Computed values

r²SCAN+rVV10 predicts that BaSrTa2O6 (P4/mmm, no. 123) (+3.6% shear strain between [001] and [110]) has a computed band gap of 0.00 eV.
r²SCAN+D3(BJ) gives CaWO4 (I41/a) an enthalpy of formation of -2.90 eV/atom. In the lab, it shows a formation enthalpy of -387 kcal/mol (298 K).
HSE12+SOC gives YLu5WO12 (P1, no. 1) a computed band gap of 4.75 eV.
GW (G0W0 from PBE) predicts that CsBeAs (P6_3/mmc, no. 194) has a computed band gap of 1.21 eV.